DFT results

Within r²SCAN+rVV10, KC2O4N5·2H2O [P1] is found to have a bulk over shear modulus of 3.35, a longitudinal sound speed of 3.72 km/s, a transverse sound speed of 1.72 km/s, a mean sound speed of 1.94 km/s, a Debye temperature of 260 K and a minimum lattice thermal conductivity of 0.81 W/(m K). Within DFT (r2SCAN), MgZr3Pd12 [P4/mmm] (remark: metallic, and in good metals electrons carry most of the heat) is found to have a bulk over shear modulus of 2.16, a longitudinal sound speed of 5.17 km/s, a transverse sound speed of 2.77 km/s, a mean sound speed of 3.09 km/s, a Debye temperature of 366 K and a minimum lattice thermal conductivity of 0.94 W/(m K).